DFT results

1. Cu2ZnSiS2Te2 (Fmm2, orthorhombic): SevenNet-0 (machine-learned potential) Voigt–Reuss–Hill shear modulus 16.37 GPa, Hill-averaged Young's modulus 44.79 GPa, isotropic Poisson ratio (VRH) 0.368, longitudinal sound velocity vl (polycrystalline) 3.975 km s⁻¹, polycrystalline transverse sound velocity 1.817 km s⁻¹, θD^el 215.6 K
2. LiNi2IO6 (R3, rhombohedral), Ni_I^{0}, supercell size: 40 atoms, reference: pure elements: r2SCAN meta-GGA (remark: doubtful) formation energy E_f 0.2 eV
3. B4P2AsSb (010) (Cm, monoclinic), 8.4 Å thick film: r2SCAN meta-GGA EA 4.8 eV
4. Sc4Ru3Ga (R-3m), neutral Ru-on-Sc antisite (next to 1 Ga, 7 Ru and 6 Sc), 32-atom cell: DFT (PBEsol) density of states N(E) averaged over approximately EF ± 0.4 eV 0.554 states/eV per atom